First-principles data

Calculations on a defect pair of S replacing O and Zr replacing Si in alpha-quartz silica (P3$_{2}$21) (net spin 0 μB at charge +2 and 1 μB at charge +1, in a metastable form at charge +1) with HSE06 (remark: it has rearranged away from the named sites; a lower electronic state was found; such values missed their lab check) yield a relaxation energy (charge +2, from the geometry of charge +1) of 2.79 eV and a relaxation energy (charge +1, from the geometry of charge +2) of 3.61 eV.
Calculations on an O atom (bonded to 3 Ga; 2.75 Å from the defect) at an O vacancy holding one H (charge -1; as H on metal; the missing O was bonded to 2 In and 1 Ga; nearest metals Ga at 1.6 Å, In at 2.4 Å, In at 2.5 Å, Ga at 3.2 Å and Ga at 3.4 Å) in a-InGaO (In:Ga = 1:2) with r²SCAN (remark: not checked against measurements; a learned potential made the glass; metals trap two of the electrons, and in HSE06 such forms are almost never as stable as charge +1; includes a lasting rearrangement of the glass; without the cell's charged background, about 0.2 eV higher per unit of positive charge; with the core hole its sign may differ) yield an initial-state O 1s binding-energy shift (relative to its element's mean in the defect-free film) of 0.73 eV and an initial-state O 1s binding-energy shift (relative to the same atom without the defect) of 0.08 eV.
With r2SCAN+rVV10, we obtain for the reaction Cl* + H* → HCl(g) (recombinative desorption) at the two atoms of the upper terrace's last dimer (Ge-Cl and Ge-H) on otherwise H-covered Si(001)-2×1 with rebonded SB steps (4.73 nm² cell) (remark: not checked against measurements) a reaction energy (to the separated products) of 2.18 eV.
With r²SCAN, we obtain for the oxygen vacancy near the interface of nitridation-treated SiO$_{2}$ on the polar surfaces of 4H-SiC (2.1 Å into the amorphous SiO2 from interface 1, the Si face, (0001), of 4H-SiC against nitrided SiO2, total charge +1, reaction: Si-H-Si → Si-Si + H on a nearby anion) (remark: one path at one site in one model; only H's modes are counted; not checked against measurements) a zero-point correction to the forward barrier (with hydrogen) of -0.031 eV, a zero-point correction to the forward barrier (with deuterium) of -0.022 eV, a zero-point correction to the reverse barrier (with hydrogen) of -0.151 eV, a zero-point correction to the reverse barrier (with deuterium) of -0.107 eV, a zero-point correction to the reaction energy (with hydrogen) of 0.120 eV and a zero-point correction to the reaction energy (with deuterium) of 0.085 eV.
Calculations on amorphous HfO2 with 6.7 OH per nm², after adsorbing 6.7 HCl per nm² (1.20 nm² cell) with RPBE//r2SCAN+rVV10 (remark: a rebuilt layer, which a real surface needn't reach; one patch of a glass that a learned potential made) yield a shift of the vacuum level from the unmodified surface (against the potential deep in the slab) of 1.74 eV.
With r2SCAN+rVV10 on rev-vdW-DF2 geometries, we obtain for an ordered monolayer of the phosphonic acid C4H11O3P (R-PO(OH)2 → RPO3H* + H*, R = butyl, H* on a surface anion) on bare (10$\bar{1}$0)-oriented AlN surface (3.24 molecules per nm², 1 per cell) (remark: this kind of calculation missed its lab check; such changes were mostly too negative; protons moved, so the layer isn't quite the equation's product) a change in work function on coating (the step in the vacuum level, with no band bending) of 0.81 eV.
Calculations on HI adsorbed on Si-terminated Mo3Si(110) precovered with 5.9 I per nm² (1.35 nm² cell) with RPBE//rev-vdW-DF2 (remark: the same calculation in rev-vdW-DF2 missed its lab check on clean surfaces; an adsorbed state may be short-lived; it binds differently on the clean surface) yield a change in adsorption energy from the clean surface (positive if weaker) of 0.10 eV.
Calculations on CCO* → C2* + O* on Rh(100) with RPBE//rev-vdW-DF2 yield an activation barrier from the adsorbed reactant of 2.82 eV.
With r²SCAN, we obtain for a single O atom inserted into amorphous Ta$_{39}$Al$_{14}$N$_{47}$ (in one cell, at the most stable site, with nearby atoms Al 1.82, Ta 2.08, Ta 2.15, Ta 2.17 Å away, without zero-point energy) (remark: not checked against measurements; the glass itself settled at a site, which makes this unsure; a most stable site has a host atom moved to another place, and a lower one may have been missed; a learned potential made the glass) a solution energy at the most stable site (per atom, from triplet O2 gas) of -4.72 eV.
Calculations on [Cu(NH$_{3}$)$_{5}$(H$_{2}$O)]³⁺ in aqueous solution (octahedral, triplet) with B3LYP-D4/C-PCM with no outer waters yield a O-H bond length of the most positive H of 0.973 Å, a zero-point energy of 578.3 kJ/mol and a coordination number of Cu of 6.
With DD-r2SCAN, we obtain for Co on Si's site in 3C-SiC (F-43m) (net spin 1 μB at charge 0 and 2 μB at charge -1, in a metastable form at charge -1) (remark: such values missed their lab check) a vertical emission energy if radiative (electron capture at charge 0) of 0.73 eV, a vertical photoionization energy (electron release from charge -1) of 1.40 eV, a vertical emission energy if radiative (hole capture at charge -1) of 1.20 eV and a vertical photoionization energy (hole release from charge 0) of 1.87 eV.
With harmonic transition-state theory on RPBE//rev-vdW-DF2, we obtain for [CH$_{3}$][N]1[Si]2[N]([CH$_{3}$])[C]12[CH$_{3}$](ads) → cyclo[C(CH$_{3}$)N(CH$_{3}$)SiN(CH$_{3}$)](ads) on Ru(10$\bar{1}$1) (remark: a bond is so stretched that an adsorbate may be little more than its pieces; further bonds break past the saddle) a log10 of the forward rate constant in s⁻¹ (200 °C) of 11.5, a log10 of the forward rate constant in s⁻¹ (300 °C) of 11.7 and a log10 of the forward rate constant in s⁻¹ (400 °C) of 12.0.
With r2SCAN with semicore states, we obtain for an O atom (bonded to 4 In at 2.10 to 2.27 Å) in amorphous In-Ga oxide (In:Ga = 2:1) (defect-free, quenched sample 7) (remark: such values missed their lab check; a learned potential made the glass) a quadrupole coupling C_Q of ¹⁷O of 1.85 MHz.
Calculations on an H-occupied O vacancy in amorphous Sn-Zn oxide with Sn:Zn = 1:1 (mean over sites) with HSE06 (relaxed in HSE06) (remark: a learned potential made the glass; not checked against measurements) yield a reaction energy per H of filling the vacancy from H2 gas (negative if favourable) (charge 0 when empty and +1 when filled, Fermi level at the conduction band minimum) of -0.05 eV and a reaction energy per H of filling the vacancy from H2 gas (negative if favourable) (charge +2 when empty and +1 when filled, Fermi level at the conduction band minimum) of -0.48 eV.
With RPBE at r2SCAN's lattice, we obtain for a defect pair of C replacing O and Sr replacing Zr in monoclinic zirconia (P2$_{1}$/c) (charge -2, at a 4-fold site of O, C1 symmetry, local vibrational mode: the only one, an asymmetric Zr-C-Zr stretch) (remark: its lab check passed, but had no case like this; the structure may be metastable in r2SCAN) a harmonic wavenumber of 863 cm-1.
With r²SCAN, we obtain for H interstitial in amorphous In-Hf-Zn-O (In:Hf:Zn = 3:1:2) (Fermi level at the conduction band minimum, against ½H2) (remark: a learned potential made the glass; not checked against measurements; some of its traps are shallow in r2SCAN, and may ionise in a larger cell) a standard deviation over sites of the formation energy (charge -1) of 0.31 eV.
With r²SCAN, we obtain for N on P's site next to a vacancy of Ga in zinc-blende GaP (F-43m) (in its lowest form at each charge) (remark: not checked against measurements) a relaxation volume (charge -1, Fermi level at the valence band top) of -22.6 Å³, a relaxation volume (charge -1, Fermi level at the conduction band bottom) of -19.6 Å³, a slope of the formation energy with tensile biaxial strain in the (001) plane (charge -1, Fermi level at the valence band top) of 142 meV/%, a slope of the formation energy with tensile strain under uniaxial stress along [110] (charge -1, Fermi level at the valence band top, minimum over orientations) of 22 meV/% and a slope of the formation energy with tensile strain under uniaxial stress along [110] (charge -1, Fermi level at the valence band top, maximum over orientations) of 118 meV/%.
Calculations on a surface Ti atom (bonded to 8 Si, and to N of the adsorbate; 0.1 Å above the adsorbate-free surface's top heavy atom) beside reacted ZrCp(NMe2)3 (split into C9H17N2Zr (on Si and Ti) and C2H6N (on Ti)) on bare TiSi$_{2}$ (001) substrate (C54 phase) (coverage 0.64 per nm²) with r2SCAN ΔSCF on r2SCAN+rVV10 geometries (remark: its lab check passed, but had no case like this; the thin slab distorts; the surface is metastable, as it has a lower form; its calibration, in a metal, may not carry over; other products may be lower) yield a core-level Ti 2p3/2 binding energy (from the Fermi level, calibrated to one measured line) of 454.13 eV.
With r2SCAN+rVV10, we obtain for an isolated Na atom on 2×1-reconstructed Ge(100) with each dimer atom capped by one H (remark: it lies within the top layers, so is no ordinary adatom; may depend on the cell and k-mesh) a distance to the nearest H atom (at its lowest site) of 2.56 Å, a height above the clean surface's outermost atom (at its lowest site) of -1.20 Å, a Bader charge (at its lowest site) of 0.87 e and a magnitude of its Hirshfeld spin moment (at its lowest site) of 0.00 μB.
Calculations on N on O's site in rutile SnO2 (P42/mnm) (charge -1) with HSE06 (partly with r2SCAN force constants) + T-matrix (remark: not checked against measurements; the defect's scattering is probably a little low; a charged defect's resonance can depend on the cell's size) yield a lowest resonant phonon-scattering frequency (sharp or broad, from the scattering phase shifts) of 7.0 THz.
Calculations on gaseous P(O)H (name: hydridooxophosphorus) with binary-encounter-Bethe (BEB) theory on G0W0 levels//ωB97X-D3(BJ) (remark: not checked against measurements) yield a total electron-impact ionization cross section at 100 eV of 5.07 Å², a total electron-impact ionization cross section at 200 eV of 4.08 Å², a total electron-impact ionization cross section at 500 eV of 2.42 Å² and a total electron-impact ionization cross section at 1000 eV of 1.47 Å².
With r²SCAN, we obtain for an O atom (bonded to 1 Ga and 2 Zn; 2.97 Å from the defect) at an O vacancy (charge 0; the missing O was bonded to 1 Ga and 3 Zn; nearest metals Zn at 1.6 Å, Zn at 1.6 Å, Zn at 1.9 Å, Ga at 2.2 Å and Ga at 3.2 Å) in a-GaZnO (Ga:Zn = 1:1) (remark: not checked against measurements; a learned potential made the glass; with the core hole its sign may differ) an initial-state O 1s binding-energy shift (relative to its element's mean in the defect-free film) of -0.30 eV and an initial-state O 1s binding-energy shift (relative to the same atom without the defect) of -0.09 eV.
Calculations on the gas-phase protolysis RuCl4 + (CH3)2NNH2 → Ru(CH3N(CH3)NH)Cl3 + HCl with ωB97M-V//ωB97X-D3(BJ) (remark: this method missed its lab check on activation energies; the saddle lies below the separated products; a ground state's spin is unsure) yield an activation enthalpy at 298 K (from separated reactants, singlet path) of -74.0 kJ/mol.
Calculations on the reaction WF5* → WF4* + F* (further dissociation; following WF6 → WF5* + F*; the grafted W is bonded to one O of the surface) on clean (10$\bar{1}$0) facet of wurtzite-phase ZnO (1.34 nm² cell) with transition-state theory on r2SCAN+rVV10 (remark: not checked against measurements) yield a log10 of the rate constant of crossing the barrier in s⁻¹ (from an intermediate, 100 °C) of 5.3, a log10 of the rate constant of crossing the barrier in s⁻¹ (from an intermediate, 200 °C) of 7.1, a log10 of the rate constant of crossing the barrier in s⁻¹ (from an intermediate, 300 °C) of 8.2 and a log10 of the rate constant of crossing the barrier in s⁻¹ (from an intermediate, 400 °C) of 9.0.
Calculations on the reaction Hf(HCOO)3* + F* → HfF(HCOO)3(g) at the added Hf atom (originally bonded to 6 F) on HfF$_{4}$(100) + 1 HfF$_{4}$ unit (1.52 nm² cell) with r2SCAN+rVV10 (remark: not checked against measurements) yield a desorption energy of the etch product of 3.78 eV.
Calculations on the aqueous cleavage of the Si-C bond of SiF3-CH2SiH3 (a cluster model of SiC or SiCO) by HF with H3O⁺ (3 further explicit waters, etchant at 1 mol/L, its parts already together, associative path) with LC-ωPBE-D3(BJ)/SMD//B3LYP-D4 (remark: this method missed its lab check; the change with temperature is unreliable) yield a log10 of the Eyring rate per bond in s⁻¹ (80 °C, 1 mol/L of preassociated etchant) of -11.4.
Calculations on a shorted capacitor of polar (Pca21) Hf0.5Zr0.5O2 (001) between Mo(110) electrodes (8 cation planes thick, ordered alloy, bcc Mo strained to fit the film, single domain, polarization counted from cubic fluorite, with In in place of all the outermost cations and 1/2 O removed for each outermost cation at its top interface, polarized away from the top interface, at the interface that the polarization points away from) with r2SCAN+rVV10 (remark: not checked against measurements; an interface reacted; the film reconstructed here) yield an areal density of contacts from the film's O to the electrode's Mo of 15.1 per nm², a shortest length of contacts from the film's O to the electrode's Mo of 2.03 Å, a mean length of contacts from the film's O to the electrode's Mo of 2.10 Å, an areal density of contacts from the film's In to the electrode's Mo of 18.9 per nm², a shortest length of contacts from the film's In to the electrode's Mo of 2.85 Å and a mean length of contacts from the film's In to the electrode's Mo of 3.10 Å.
Calculations on the reaction Cr(OAc)$_{3}$(g) → Cr(OAc)$_{2}$(g) + OAc(g) with B2GP-PLYP-D3(BJ)//ωB97X-D3(BJ) (remark: not checked against measurements) yield a bond dissociation energy at 0 K of 3.45 eV.
With r2SCAN+rVV10, we obtain for the reaction PH3(g) → PH2* + H* (dissociative adsorption; PH2 goes to the Ga atom and H to the As atom) at two bonded surface atoms (bare Ga and bare As) on bare A face of GaAs(111) reconstructed with 2×2 periodicity (1.66 nm² cell) a Bader charge of the reacting Ga atom at the transition state of 0.72 e, a Bader charge of the reacting As atom at the transition state of -0.55 e, a Bader charge of the reacting P atom at the transition state of 0.79 e and a Bader charge of the reacting H atom at the transition state of 0.02 e.
With r2SCAN+rVV10, we obtain for a lone Sn adatom on pristine Si(100) (asymmetric dimers, p(2×2) periodicity) a distance to the nearest Si atom (at the easiest hop's saddle) of 2.73 Å, a height above the clean surface's outermost atom (at the easiest hop's saddle) of 1.81 Å, a Bader charge (at the easiest hop's saddle) of 0.47 e and a magnitude of its Hirshfeld spin moment (at the easiest hop's saddle) of 0.03 μB.
Calculations on an In atom (neighbours O at 2.16, 2.18, 2.19, 2.25, 2.29 and 2.46 Å; H at 2.11 Å; nearest metal In at 3.15 Å; 2.11 Å from the defect) at interstitial H (charge -1; as H on metal; nearest metals In at 2.1 Å, In at 2.2 Å, In at 2.4 Å, In at 2.5 Å and In at 3.2 Å) in In$_{2}$O$_{3}$ in the amorphous phase with HSE06 on r2SCAN geometries (remark: such values missed their lab check, which had only other elements; a learned potential made the glass; usually not the lowest form at this charge; includes a lasting rearrangement of the glass) yield a quadrupole coupling C_Q of ¹¹⁵In of 164 MHz and a field-gradient asymmetry η of 0.61.
With r2SCAN+rVV10, we obtain for MgCp2 on bare Ta(110) (coverage 0.81 per nm², intact) (remark: partly dissociated, with a bond stretched by over 18%; at best metastable, as a reacted form is lower in r2SCAN+rVV10) a net Bader charge on the adsorbate of -2.22 e and a work function change on adsorption of -1.54 eV.